Formula, Case, Method, Remark, Result
low-density amorphous InGaZnO4 (5.24 g/cm³), "Zn atom (bonded to 4 O at 1.93 to 2.04 Å), pristine structure from quench run 2", r2SCAN with semicore states, such values missed their lab check; a learned potential made the glass, ⁶⁷Zn NMR quadrupolar coupling parameter C_Q 17.9 MHz
a-InZnO (In:Zn = 1:3), "Zn atom (neighbours O at 1.95, 2.00 and 2.05 Å; H at 1.69 Å; nearest metal Zn at 2.93 Å; 1.69 Å from the defect) at interstitial H (charge -1; as H on metal; nearest metals Zn at 1.7 Å, In at 1.9 Å, Zn at 2.6 Å, Zn at 2.8 Å and Zn at 3.2 Å)", HSE06 on r2SCAN geometries, such values missed their lab check; a learned potential made the glass; usually not the lowest form at this charge, ⁶⁷Zn NMR quadrupolar coupling parameter C_Q 16.2 MHz; quadrupolar asymmetry parameter η_Q 0.89